compound; symmetry; theory; remark; result
TiTaAlC; P-3m1; r2SCAN meta-GGA; -; enthalpy of formation -0.7 eV atom⁻¹
CrTiSe4; P2/m; r2SCAN+rVV10; metallic, and in good metals electrons carry most of the heat; "Pugh ratio (K/G) 2.34; speed of longitudinal sound waves 3.30 km/s; transverse sound velocity 1.72 km/s; Debye velocity 1.92 km/s; TD 205 K; theoretical minimum κL 0.48 W/m-K"
Mg2Al2Se3S2; P-3m1; r2SCAN+rVV10; -; "stiffness coefficient c11 109 GPa; stiffness coefficient c12 35.6 GPa; stiffness coefficient c13 14.5 GPa; stiffness coefficient c33 54.7 GPa; stiffness coefficient c44 13.3 GPa; stiffness coefficient c14 1.3 GPa"
SrTe2O5; P21/c; r2SCAN meta-GGA; -; "mean Bader charge on strontium atoms 1.68 e; mean Bader charge on tellurium atoms 2.33 e; mean Bader charge on oxygen atoms -1.27 e"
Ba7H12F2; P-6; r2SCAN meta-GGA; -; enthalpy of formation -1.1 eV atom⁻¹
Nb2Al3; Fdd2; r2SCAN meta-GGA; metallic, and in good metals electrons carry most of the heat; "κel at 300 K from the Wiedemann–Franz relation 12 W/m-K; Pugh ratio (K/G) 1.72; speed of longitudinal sound waves 6.98 km/s; transverse sound velocity 3.99 km/s; Debye velocity 4.44 km/s; TD 522 K; theoretical minimum κL 1.3 W/m-K"
K2Ba2NpO6; C2/m; HSE06 hybrid DFT; -; theoretical Eg (direct) 4.15 eV
ZnMnIn2F6; Fm-3m; r2SCAN+U; -; "mean Bader charge on zinc atoms 1.51 e; mean Bader charge on manganese atoms 1.65 e; mean Bader charge on indium atoms 0.95 e; mean Bader charge on fluorine atoms -0.84 e"